Relaxed structures from a DFT study of an N vacancy near the interface of Si3N4 on the polar faces of GaN

They can include metastable forms and reference structures, such as a clean host or a free molecule. Learned potentials proposed many of the starting structures, and made any amorphous part.

A periodic cell (Ga75H21N145Si50, charge +2, net moment 1 μB), relaxed in r2SCAN:
291
Lattice="11.4786 0 0 -0.4415 11.4701 0 -0.2932 -0.2245 23.9293" pbc="T T T"
H 7.361 10.223 0.011
N 10.217 1.255 0.41
N 9.25 4.363 0.61
N 0.116 6.61 0.583
N 6.207 4.957 0.726
N 1.734 0.406 0.831
N 7.041 1.939 0.756
N 3.106 5.747 0.83
N 2.218 8.832 0.846
N 10.596 9.629 0.792
N 4.343 11.062 0.761
N 3.897 2.683 0.852
N 0.829 3.556 0.92
N 5.321 8.06 0.884
N 8.358 7.328 0.957
N 7.473 10.38 0.999
Ga 8.769 2.473 1.26
Ga 9.278 10.96 1.332
Ga 6.572 0.247 1.428
Ga 0.462 1.638 1.397
Ga 5.752 3.147 1.406
Ga 10.993 4.869 1.444
Ga 4.807 6.241 1.399
Ga 1.865 7.011 1.415
Ga 10.191 7.835 1.383
Ga 0.904 10.163 1.421
Ga 3.42 0.871 1.47
Ga 2.687 4.073 1.522
Ga 7.901 5.524 1.463
Ga 3.971 9.318 1.501
Ga 7.041 8.598 1.585
N 0.398 1.725 3.347
N 8.838 2.494 3.255
N 11.002 4.822 3.346
N 10.152 7.838 3.32
N 9.264 10.932 3.293
N 6.574 0.184 3.379
N 3.515 0.932 3.409
N 5.7 3.246 3.356
N 2.622 3.992 3.434
N 7.923 5.527 3.37
N 4.858 6.3 3.366
N 1.744 7.072 3.37
N 3.954 9.349 3.412
N 0.86 10.111 3.375
N 7.045 8.6 3.473
Ga 1.727 0.436 4.016
Ga 10.13 1.228 4.005
Ga 7.05 1.98 3.965
Ga 3.952 2.715 4.044
Ga 0.846 3.498 4.013
Ga 9.249 4.251 4.001
Ga 6.143 5.015 4.022
Ga 3.077 5.796 4.019
Ga -0.007 6.592 4.036
Ga 8.392 7.319 4.027
Ga 2.169 8.851 4.042
Ga 10.574 9.641 3.994
Ga 7.493 10.419 4.014
Ga 5.268 8.066 4.066
Ga 4.389 11.143 4.063
N 7.037 1.981 5.926
N 9.245 4.268 5.938
N 10.559 9.644 5.941
N 1.719 0.452 5.972
N 10.122 1.219 5.957
N 3.936 2.736 5.983
N 0.841 3.505 5.958
N 6.146 5.027 5.957
N 3.057 5.799 5.964
N -0.033 6.577 5.97
N 8.375 7.336 5.958
N 5.256 8.086 5.992
N 2.161 8.87 5.979
N 7.483 10.41 5.957
N 4.374 11.153 6
Ga 6.588 0.205 6.606
Ga 3.478 0.961 6.633
Ga 0.409 1.727 6.635
Ga 8.79 2.486 6.595
Ga 5.705 3.241 6.601
Ga 2.609 4.016 6.615
Ga 11.011 4.783 6.602
Ga 7.912 5.547 6.573
Ga 4.818 6.294 6.616
Ga 1.745 7.081 6.611
Ga 10.133 7.873 6.61
Ga 7.032 8.619 6.581
Ga 3.927 9.364 6.622
Ga 0.839 10.146 6.636
Ga 9.243 10.906 6.618
N 8.776 2.498 8.54
N 5.684 3.243 8.547
N 11.014 4.79 8.547
N 7.897 5.569 8.506
N 1.74 7.088 8.546
N 7.013 8.628 8.521
N 6.564 0.2 8.562
N 3.463 0.973 8.582
N 0.409 1.728 8.601
N 2.597 4.02 8.568
N 4.808 6.29 8.556
N 10.13 7.905 8.553
N 3.912 9.356 8.556
N 0.838 10.15 8.601
N 9.232 10.909 8.571
Ga 9.224 4.304 9.128
Ga -0.033 6.603 9.142
Ga 8.354 7.36 9.123
Ga 10.104 1.228 9.193
Ga 7.007 1.986 9.191
Ga 3.916 2.755 9.229
Ga 0.853 3.513 9.248
Ga 6.145 5.021 9.168
Ga 3.034 5.8 9.214
Ga 5.252 8.082 9.151
Ga 2.154 8.859 9.233
Ga 7.457 10.4 9.186
Ga 4.331 11.143 9.173
Ga 1.726 0.445 9.292
Ga 10.564 9.681 9.286
N 9.208 4.35 11.05
N 8.357 7.393 11.038
N 10.072 1.247 11.129
N 6.147 4.999 11.12
N -0.044 6.641 11.059
N 5.251 8.05 11.089
N 4.27 11.101 11.105
N 6.993 1.98 11.157
N 3.904 2.77 11.189
N 0.835 3.528 11.244
N 3.017 5.804 11.161
N 2.154 8.836 11.191
N 7.426 10.407 11.153
N 1.729 0.437 11.28
N 10.562 9.751 11.318
Ga 10.973 4.874 11.642
Ga 6.469 0.175 11.691
Ga 8.78 2.568 11.678
Ga 7.88 5.637 11.701
Ga 4.804 6.257 11.729
Ga 10.11 7.904 11.728
Ga 7.003 8.6 11.7
Ga 5.674 3.241 11.793
Ga 1.686 7.054 11.824
Ga 3.939 9.292 11.753
Ga 9.127 11.007 11.849
Ga 3.5 0.977 11.861
Ga 0.354 1.715 11.856
Ga 2.601 4.059 11.938
Ga 0.934 10.11 12.008
H 0.203 1.512 13.393
N 6.031 0.028 13.511
H 3.804 1.184 13.47
N 8.953 2.949 13.526
N 10.802 5.203 13.578
N 8.087 5.787 13.619
N 5 6.105 13.642
N 10.019 7.819 13.628
N 6.985 8.287 13.594
N 2.905 4.296 13.827
N 1.411 7.12 13.756
N 4.064 8.686 13.76
N 8.976 0.008 13.91
N 5.524 3.174 13.896
H -0.019 4.524 13.988
Si 9.153 4.571 14.032
N 1.57 9.812 13.968
H 6.49 3.411 14.149
Si 8.415 7.427 14.121
H 4.265 9.63 14.127
Si 5.502 7.615 14.203
Si -0.208 6.827 14.27
H 0.444 2.63 14.435
Si 4.501 4.667 14.398
Si 5.497 1.356 14.535
Si 2.389 8.333 14.48
H 9.247 10.958 14.463
Si 6.893 11.235 14.558
Si 8.784 1.72 14.684
N 0.517 3.372 15.14
N 7.191 1.414 15.231
Si 2.119 3.921 15.283
Si 0.877 10.581 15.254
N 1.464 0.791 15.516
N 9.197 4.314 15.698
N 10.648 10.587 15.707
N 8.486 7.919 15.818
N 6.508 10.23 15.845
N 4.582 0.476 15.911
N 10.04 1.791 15.902
N 3.264 2.748 15.898
N 5.728 7.673 15.924
N -0.409 6.763 16.042
Si 10.575 3.404 16.114
N 4.582 4.841 16.154
H 9.15 5.16 16.245
N 2.802 8.009 16.186
Si -0.155 0.761 16.274
Si 2.937 1.182 16.322
Si 7.063 8.695 16.343
N 1.851 5.245 16.448
H 7.065 5.596 16.826
Si 9.785 7.586 16.878
Si 4.382 7.926 16.881
N 1.305 10.029 16.897
Si 5.231 10.894 16.873
H 6.27 2.139 17.062
Si 4.37 3.356 17.056
Si 0.385 5.666 17.196
Si 3.336 5.423 17.27
Si -0.343 10.163 17.319
N 4.257 9.575 17.526
N 10.945 4.117 17.608
Si 2.516 9.151 17.598
N 5.545 2.375 17.747
N -0.151 0.291 18.009
N 2.481 1.39 17.979
N 9.283 6.397 18.013
N 10.366 8.842 17.981
N 7.24 9.014 18.019
N 6.86 0.214 18.129
Si 7.702 5.749 18.131
N 4.062 6.704 18.131
N 3.309 4.035 18.296
H 1.966 0.618 18.378
H 8.568 1.845 18.8
Si 9.688 3.756 18.805
N 0.465 6.464 18.778
Si 7.449 10.523 18.823
N 8.002 4.244 18.914
Si 2.431 2.766 19.013
Si 5.869 1.27 19.109
N 9.495 2.086 19.147
N 6.775 6.679 19.205
N 2.019 8.791 19.295
Si 10.411 0.661 19.442
Si 10.312 6.368 19.387
Si 6.564 8.326 19.434
N 9.038 10.674 19.523
Si 5.075 6.438 19.553
Si 10.076 9.249 19.637
N 4.919 -0.041 19.893
Si 1.58 7.176 19.935
N 0.906 2.809 20.008
N 10.255 4.791 20.086
N 5.377 4.827 20.158
N 5.025 8.089 20.195
N 6.733 9.861 20.246
N 3.53 2.358 20.266
Si 7.002 3.992 20.285
N 9.621 7.699 20.278
N 6.253 2.435 20.361
N 2.106 0.211 20.54
Si 1.709 9.965 20.588
N -0.064 9.732 20.666
Si 3.72 0.734 20.782
Si 4.767 3.346 20.761
Si 4.785 9.762 20.758
Si -0.068 3.923 20.902
N 10.983 0.789 21.22
Si 1.113 1.441 21.156
H -0.433 10.525 21.209
N 0.694 7.283 21.568
H 0.268 8.219 21.564
N 3.152 9.82 21.657
Si 8.949 7.52 21.794
Si 7.225 10.177 21.872
N 7.434 4.328 22.024
N 8.351 0.318 22.171
N 0.656 4.749 22.246
N 10.291 3.053 22.336
N 5.541 10.165 22.346
N 4.548 3.621 22.439
N 8.153 8.805 22.38
N 4.092 0.899 22.451
Si 9.836 1.184 22.508
H 5.557 6.095 22.52
N 9.612 6.091 22.483
H 7.585 0.834 22.63
N 1.724 2.242 22.584
Si -0.065 6.221 22.728
Si 8.988 4.423 22.795
Si 5.837 4.696 22.909
Si 4.054 10.791 22.942
Si 3.49 2.365 23.065
Si 0.546 3.319 23.178
H 10.296 9.425 23.702
H 5.065 7.902 23.795
H 1.984 8.607 23.754
H 7.944 7.228 23.886

A periodic cell (Ga75H21N145Si50, net moment 1 μB), relaxed in r2SCAN:
291
Lattice="11.4786 0 0 -0.4415 11.4701 0 -0.2932 -0.2245 23.9293" pbc="T T T"
H 7.235 10.259 0.023
N 10.144 1.176 0.474
N 0.01 6.581 0.603
N 9.156 4.373 0.69
N 6.978 1.942 0.797
N 3.821 2.694 0.84
N 6.116 4.962 0.771
N 2.151 8.82 0.836
N 10.525 9.594 0.796
N 4.289 11.067 0.759
N 1.67 0.394 0.856
N 0.723 3.493 0.905
N 3.029 5.741 0.866
N 8.286 7.329 0.939
N 5.243 8.051 0.895
N 7.399 10.37 1.013
Ga 8.726 2.464 1.256
Ga 9.215 10.928 1.333
Ga 6.515 0.247 1.441
Ga 3.36 0.877 1.446
Ga 0.378 1.613 1.41
Ga 5.676 3.149 1.405
Ga 10.921 4.831 1.448
Ga 4.726 6.233 1.417
Ga 1.768 6.997 1.387
Ga 10.116 7.806 1.371
Ga 0.827 10.144 1.395
Ga 2.558 4.05 1.477
Ga 7.829 5.534 1.47
Ga 3.901 9.319 1.483
Ga 6.977 8.584 1.563
N 8.785 2.482 3.277
N 10.092 7.824 3.328
N 9.206 10.911 3.309
N 6.522 0.176 3.397
N 3.464 0.927 3.401
N 0.343 1.706 3.372
N 5.642 3.241 3.368
N 2.556 3.979 3.418
N 10.951 4.806 3.363
N 7.862 5.528 3.389
N 4.799 6.296 3.386
N 1.682 7.066 3.366
N 3.898 9.346 3.405
N 0.804 10.097 3.369
N 6.988 8.59 3.467
Ga 1.678 0.422 3.998
Ga 10.073 1.211 4.006
Ga 7 1.977 3.958
Ga 3.891 2.713 4.029
Ga 0.79 3.483 4.01
Ga 9.194 4.244 3.996
Ga 6.088 5.01 4.022
Ga 3.013 5.783 3.993
Ga -0.064 6.579 4.027
Ga 8.337 7.314 4.025
Ga 2.114 8.841 4.026
Ga 10.52 9.625 3.986
Ga 7.441 10.405 4.009
Ga 5.214 8.064 4.057
Ga 4.334 11.139 4.052
N 7 1.977 5.931
N 9.207 4.264 5.944
N 10.523 9.636 5.943
N 1.685 0.444 5.968
N 10.083 1.212 5.966
N 3.897 2.732 5.979
N 0.803 3.498 5.963
N 6.108 5.022 5.964
N 3.017 5.792 5.954
N -0.072 6.571 5.971
N 8.336 7.333 5.964
N 5.22 8.084 5.991
N 2.126 8.863 5.973
N 7.446 10.403 5.96
N 4.338 11.149 5.997
Ga 6.554 0.2 6.598
Ga 3.443 0.956 6.622
Ga 0.374 1.72 6.626
Ga 8.754 2.483 6.592
Ga 5.667 3.234 6.594
Ga 2.572 4.011 6.605
Ga 10.974 4.777 6.597
Ga 7.876 5.543 6.57
Ga 4.778 6.289 6.602
Ga 1.708 7.074 6.596
Ga 10.098 7.867 6.604
Ga 6.997 8.615 6.577
Ga 3.891 9.362 6.611
Ga 0.805 10.139 6.623
Ga 9.209 10.899 6.613
N 8.757 2.499 8.542
N 5.666 3.239 8.546
N 10.993 4.79 8.547
N 7.879 5.567 8.506
N 4.789 6.287 8.548
N 1.72 7.085 8.536
N 6.999 8.627 8.52
N 3.897 9.356 8.55
N 6.548 0.197 8.559
N 3.447 0.969 8.575
N 0.389 1.729 8.596
N 2.578 4.018 8.563
N 10.111 7.903 8.551
N 0.817 10.148 8.592
N 9.214 10.909 8.571
Ga 9.206 4.304 9.13
Ga -0.052 6.602 9.139
Ga 8.339 7.357 9.123
Ga 5.239 8.081 9.138
Ga 10.087 1.23 9.192
Ga 6.993 1.983 9.19
Ga 3.899 2.751 9.22
Ga 0.834 3.515 9.244
Ga 6.128 5.019 9.162
Ga 3.016 5.8 9.202
Ga 2.137 8.858 9.214
Ga 7.443 10.4 9.185
Ga 4.319 11.144 9.171
Ga 1.708 0.446 9.277
Ga 10.546 9.679 9.282
N 8.361 7.39 11.037
N 10.069 1.257 11.129
N 9.206 4.356 11.052
N 6.148 4.997 11.115
N 3.015 5.81 11.148
N -0.049 6.646 11.057
N 5.262 8.052 11.073
N 4.282 11.107 11.105
N 6.998 1.976 11.158
N 3.902 2.767 11.175
N 0.835 3.538 11.243
N 2.157 8.84 11.165
N 7.435 10.408 11.152
N 1.722 0.443 11.253
N 10.558 9.752 11.311
Ga 6.48 0.17 11.705
Ga 8.781 2.58 11.691
Ga 10.97 4.881 11.655
Ga 7.879 5.639 11.714
Ga 4.804 6.262 11.714
Ga 10.108 7.907 11.741
Ga 7.014 8.6 11.697
Ga 3.945 9.294 11.728
Ga 0.356 1.722 11.849
Ga 5.672 3.232 11.78
Ga 1.685 7.063 11.81
Ga 3.492 0.973 11.862
Ga 2.611 4.062 11.928
Ga 9.134 11.015 11.859
Ga 0.937 10.118 11.98
H 3.756 1.133 13.441
H 0.208 1.529 13.385
N 6.11 0.025 13.538
N 8.962 2.979 13.54
N 10.813 5.225 13.588
N 8.097 5.803 13.627
N 5.023 6.124 13.617
N 10.031 7.835 13.644
N 7.016 8.308 13.59
N 1.427 7.156 13.735
N 4.088 8.717 13.709
N 2.958 4.294 13.803
N 9.041 0.027 13.907
N 5.58 3.161 13.877
N 1.57 9.857 13.903
H -0.006 4.547 14.005
H 6.551 3.413 14.097
Si 9.165 4.6 14.071
H 4.298 9.657 14.084
Si 8.431 7.44 14.152
Si 5.524 7.638 14.183
Si -0.182 6.85 14.286
Si 4.557 4.672 14.376
Si 2.407 8.386 14.435
H 0.454 2.674 14.455
H 9.334 11.001 14.47
Si 5.614 1.361 14.568
Si 6.981 11.207 14.588
Si 8.847 1.742 14.696
N 0.548 3.425 15.144
Si 0.865 10.644 15.178
N 7.268 1.403 15.264
Si 2.168 3.935 15.266
N 1.512 0.845 15.477
N 9.205 4.353 15.737
N 10.649 10.676 15.655
N 4.678 0.507 15.896
N 10.094 1.858 15.903
N 3.335 2.77 15.878
N 5.741 7.686 15.891
N 8.511 7.87 15.865
N 6.651 10.22 15.914
N -0.344 6.788 16.048
N 4.69 4.849 16.117
N 2.856 8.123 16.109
Si 10.611 3.478 16.162
Si -0.105 0.829 16.279
Si 3.01 1.197 16.278
H 9.05 5.148 16.341
N 1.948 5.286 16.383
Si 7.087 8.629 16.428
N 1.291 10.067 16.78
Si 9.85 7.586 16.91
Si 4.408 7.969 16.86
Si 5.346 10.938 16.892
Si 4.473 3.371 17.029
H 6.382 2.145 17.054
Si 3.429 5.438 17.21
Si 0.517 5.728 17.206
Si -0.34 10.213 17.267
Si 2.59 9.317 17.452
N 4.323 9.64 17.453
N 11.044 4.186 17.625
N 5.653 2.395 17.728
H 6.862 6.209 17.779
N 2.598 1.361 17.938
N 10.407 8.892 17.944
N -0.13 0.323 17.991
N 9.466 6.452 18.121
N 4.08 6.755 18.06
N 7.156 8.838 18.134
N 6.921 0.191 18.171
N 3.392 4.05 18.241
H 2.12 0.588 18.378
H 8.686 1.993 18.625
N 0.755 6.596 18.732
Si 7.948 6.038 18.756
Si 7.45 10.419 18.869
Si 2.546 2.747 18.961
Si 9.89 3.846 18.983
Si 5.943 1.327 19.141
N 9.563 2.151 19.119
N 2.257 9.151 19.131
N 8.192 4.406 19.193
Si 10.389 0.675 19.432
Si 10.631 6.465 19.432
N 9.062 10.635 19.5
Si 10.205 9.248 19.647
Si 6.592 8.209 19.69
Si 4.283 6.522 19.8
N 4.993 0.031 19.932
N 1.079 2.861 19.935
N 10.64 4.876 20.112
N 3.648 2.405 20.209
N 5.345 5.017 20.173
Si 1.824 6.36 20.246
N 7.539 6.903 20.222
N 4.97 8.079 20.191
N 6.697 9.84 20.3
N 6.282 2.562 20.352
Si 7.02 4.112 20.397
N 9.992 7.74 20.38
N 2.161 0.315 20.538
Si 1.812 10.075 20.52
N 0.097 9.794 20.569
Si 4.785 3.476 20.74
Si 0.739 4.415 20.659
Si 3.773 0.814 20.793
Si 4.839 9.826 20.767
Si 1.096 1.515 21.096
H -0.269 10.6 21.102
N 10.971 0.839 21.177
Si 8.727 7.371 21.484
H 0.559 8.041 21.467
N 0.861 7.084 21.649
N 3.196 9.869 21.621
Si 7.279 10.104 21.92
N 7.329 4.33 22.145
N 8.34 0.281 22.158
N 8.213 8.75 22.313
N 4.462 3.683 22.425
N 0.582 4.677 22.392
N 9.512 6.017 22.416
N 5.555 10.176 22.387
H 7.54 0.814 22.519
N 4.09 0.951 22.473
Si 9.777 1.195 22.523
N 1.635 2.245 22.57
N 10.047 2.943 22.555
H 5.48 6.141 22.601
Si -0.2 6.149 22.731
Si 8.931 4.363 22.837
Si 4.062 10.828 22.935
Si 3.402 2.406 23.044
Si 5.761 4.732 22.951
Si 0.3 3.221 23.127
H 1.91 8.584 23.744
H 10.156 9.354 23.705
H 4.993 7.875 23.805
H 7.951 7.239 23.856

A periodic cell (Ga75H21N145Si50, charge -2, net moment 1 μB), relaxed in r2SCAN:
291
Lattice="11.4786 0 0 -0.4415 11.4701 0 -0.2932 -0.2245 23.9293" pbc="T T T"
H 7.217 10.272 0.015
N 10.141 1.181 0.46
N 0.009 6.587 0.59
N 9.149 4.38 0.682
N 6.974 1.948 0.791
N 3.814 2.699 0.831
N 6.112 4.966 0.76
N 2.148 8.826 0.827
N 10.521 9.598 0.785
N 4.287 11.074 0.759
N 1.667 0.398 0.854
N 0.718 3.498 0.893
N 3.027 5.745 0.86
N 8.281 7.336 0.928
N 5.238 8.056 0.885
N 7.393 10.377 1.004
Ga 8.723 2.468 1.248
Ga 9.211 10.935 1.32
Ga 6.508 0.254 1.435
Ga 3.358 0.882 1.44
Ga 0.372 1.618 1.399
Ga 5.67 3.154 1.396
Ga 10.916 4.837 1.438
Ga 4.724 6.237 1.41
Ga 1.764 7.003 1.376
Ga 10.113 7.808 1.36
Ga 0.823 10.148 1.387
Ga 2.551 4.054 1.467
Ga 7.824 5.54 1.461
Ga 3.897 9.327 1.476
Ga 6.973 8.591 1.555
N 8.781 2.486 3.27
N 10.089 7.827 3.319
N 9.203 10.914 3.299
N 6.519 0.181 3.393
N 3.461 0.931 3.396
N 0.34 1.71 3.364
N 5.638 3.245 3.361
N 2.552 3.983 3.41
N 10.948 4.809 3.356
N 7.858 5.533 3.382
N 4.796 6.299 3.38
N 1.68 7.07 3.357
N 3.895 9.35 3.4
N 0.801 10.099 3.363
N 6.984 8.594 3.459
Ga 1.674 0.425 3.992
Ga 10.069 1.215 3.999
Ga 6.998 1.981 3.955
Ga 3.888 2.717 4.025
Ga 0.786 3.487 4.006
Ga 9.191 4.248 3.991
Ga 6.086 5.013 4.018
Ga 3.009 5.786 3.987
Ga -0.067 6.582 4.02
Ga 8.335 7.319 4.019
Ga 2.112 8.843 4.021
Ga 10.516 9.627 3.98
Ga 7.44 10.411 4.005
Ga 4.332 11.143 4.049
Ga 5.212 8.067 4.053
N 6.998 1.979 5.93
N 9.206 4.266 5.942
N 10.523 9.637 5.939
N 1.685 0.445 5.964
N 10.083 1.213 5.962
N 3.896 2.734 5.977
N 0.803 3.5 5.961
N 6.107 5.024 5.962
N 3.017 5.793 5.951
N -0.071 6.572 5.966
N 8.335 7.334 5.96
N 5.219 8.085 5.988
N 2.127 8.864 5.97
N 7.445 10.404 5.958
N 4.337 11.15 5.994
Ga 6.554 0.202 6.598
Ga 3.442 0.957 6.622
Ga 0.373 1.72 6.624
Ga 8.754 2.484 6.589
Ga 5.667 3.236 6.594
Ga 2.571 4.013 6.605
Ga 10.974 4.779 6.595
Ga 7.876 5.545 6.569
Ga 4.778 6.291 6.602
Ga 1.708 7.075 6.594
Ga 10.097 7.867 6.601
Ga 6.997 8.617 6.577
Ga 3.891 9.364 6.611
Ga 0.804 10.141 6.622
Ga 9.209 10.901 6.611
N 8.758 2.5 8.543
N 5.666 3.241 8.548
N 10.994 4.791 8.549
N 7.878 5.567 8.508
N 4.789 6.289 8.55
N 1.721 7.086 8.536
N 10.111 7.902 8.55
N 6.999 8.628 8.522
N 6.548 0.198 8.562
N 3.448 0.969 8.577
N 0.39 1.729 8.597
N 2.579 4.019 8.565
N 3.897 9.357 8.55
N 0.82 10.148 8.592
N 9.215 10.909 8.572
Ga 9.207 4.304 9.131
Ga -0.05 6.603 9.14
Ga 8.34 7.357 9.124
Ga 5.239 8.082 9.143
Ga 10.088 1.229 9.193
Ga 6.993 1.983 9.191
Ga 3.899 2.751 9.223
Ga 0.834 3.514 9.247
Ga 6.129 5.02 9.165
Ga 3.016 5.801 9.205
Ga 2.138 8.858 9.218
Ga 7.446 10.4 9.188
Ga 4.32 11.144 9.176
Ga 1.708 0.445 9.28
Ga 10.549 9.678 9.284
N 8.363 7.387 11.04
N 10.071 1.254 11.131
N 9.209 4.356 11.056
N 6.151 4.996 11.119
N -0.045 6.644 11.06
N 5.264 8.051 11.079
N 4.285 11.104 11.112
N 7.001 1.976 11.161
N 3.905 2.766 11.178
N 0.838 3.536 11.247
N 3.017 5.81 11.153
N 2.163 8.837 11.168
N 7.439 10.407 11.158
N 1.726 0.441 11.258
N 10.566 9.75 11.314
Ga 6.484 0.169 11.709
Ga 8.786 2.577 11.694
Ga 10.975 4.88 11.658
Ga 7.882 5.638 11.72
Ga 4.807 6.262 11.718
Ga 10.112 7.908 11.741
Ga 7.018 8.598 11.702
Ga 3.947 9.292 11.743
Ga 5.674 3.231 11.783
Ga 1.687 7.065 11.82
Ga 3.495 0.971 11.868
Ga 0.358 1.718 11.851
Ga 2.614 4.061 11.931
Ga 9.143 11.01 11.867
Ga 0.944 10.114 11.994
H 3.759 1.134 13.445
H 0.206 1.532 13.386
N 6.123 0.031 13.543
N 8.973 2.974 13.543
N 10.816 5.224 13.591
N 8.102 5.799 13.636
N 5.027 6.12 13.619
N 10.032 7.832 13.644
N 7.019 8.299 13.592
N 1.426 7.158 13.742
N 4.093 8.711 13.721
N 2.961 4.292 13.806
N 9.051 0.025 13.923
N 5.583 3.159 13.882
N 1.587 9.854 13.903
H -0.003 4.546 14.009
H 6.554 3.415 14.101
Si 9.172 4.596 14.075
H 4.3 9.647 14.103
Si 8.435 7.439 14.161
Si 5.527 7.633 14.193
Si -0.181 6.851 14.29
Si 4.558 4.669 14.38
H 0.461 2.663 14.458
Si 2.41 8.38 14.468
H 9.343 10.995 14.482
Si 5.622 1.362 14.578
Si 6.99 11.21 14.599
Si 8.859 1.737 14.703
N 0.548 3.424 15.136
Si 0.895 10.644 15.186
N 7.279 1.407 15.269
Si 2.169 3.929 15.269
N 1.512 0.855 15.466
N 9.209 4.34 15.74
N 10.679 10.652 15.674
N 4.684 0.513 15.892
N 10.106 1.842 15.908
N 3.334 2.767 15.879
N 5.743 7.681 15.896
N 8.518 7.88 15.87
N 6.66 10.219 15.914
N -0.347 6.787 16.047
N 4.691 4.845 16.117
N 2.843 8.091 16.129
Si 10.618 3.464 16.163
Si -0.097 0.805 16.289
Si 3.01 1.191 16.277
H 9.066 5.136 16.347
N 1.947 5.274 16.383
Si 7.086 8.627 16.433
N 1.353 10.084 16.766
Si 9.861 7.603 16.921
Si 4.396 7.987 16.854
Si 5.338 10.922 16.891
Si 4.47 3.369 17.033
H 6.381 2.144 17.061
Si 3.432 5.446 17.207
Si 0.516 5.721 17.203
Si -0.267 10.197 17.29
N 4.336 9.636 17.432
N 11.043 4.177 17.622
Si 2.575 9.302 17.579
N 5.651 2.395 17.733
H 6.859 6.201 17.773
N 2.611 1.363 17.935
N -0.107 0.314 18.001
N 10.443 8.893 17.966
N 9.461 6.451 18.111
N 4.098 6.753 18.057
N 7.164 8.831 18.137
N 6.922 0.189 18.168
N 3.393 4.053 18.24
H 2.189 0.574 18.407
H 8.691 1.983 18.606
N 0.74 6.573 18.716
Si 7.946 6.037 18.75
Si 7.45 10.416 18.869
Si 2.551 2.746 18.961
Si 9.893 3.839 18.983
Si 5.938 1.315 19.144
N 9.567 2.143 19.101
N 8.193 4.403 19.188
N 2.208 9.123 19.171
Si 10.395 0.667 19.429
Si 10.627 6.46 19.421
N 9.061 10.635 19.498
Si 6.588 8.21 19.694
Si 10.225 9.258 19.679
Si 4.272 6.529 19.794
N 4.988 0.026 19.931
N 1.086 2.87 19.929
N 10.639 4.871 20.11
N 3.65 2.391 20.207
N 5.345 5.006 20.17
Si 1.818 6.404 20.222
N 7.535 6.896 20.216
N 4.976 8.067 20.21
N 6.69 9.84 20.294
N 6.286 2.555 20.351
Si 7.013 4.112 20.387
N 9.984 7.73 20.367
N 2.144 0.303 20.517
Si 1.782 10.034 20.479
Si 0.756 4.435 20.645
Si 4.785 3.464 20.736
N 0.054 9.793 20.687
Si 3.753 0.789 20.79
Si 4.795 9.811 20.763
Si 1.094 1.509 21.08
N 10.958 0.867 21.168
H -0.313 10.549 21.267
Si 8.724 7.371 21.474
H 0.55 8.057 21.472
N 0.853 7.096 21.641
N 3.179 9.884 21.646
Si 7.263 10.103 21.91
N 7.325 4.332 22.138
N 8.334 0.282 22.15
N 8.204 8.748 22.304
N 4.458 3.683 22.419
N 0.583 4.683 22.383
N 9.509 6.019 22.41
N 5.547 10.174 22.383
H 7.534 0.814 22.511
N 4.082 0.952 22.47
Si 9.773 1.203 22.506
N 1.628 2.245 22.56
N 10.037 2.953 22.552
H 5.473 6.144 22.591
Si -0.201 6.155 22.716
Si 8.925 4.369 22.829
Si 5.756 4.734 22.938
Si 4.048 10.823 22.928
Si 3.395 2.405 23.033
Si 0.295 3.226 23.111
H 1.91 8.597 23.734
H 10.158 9.358 23.692
H 7.945 7.251 23.845
H 4.987 7.884 23.795
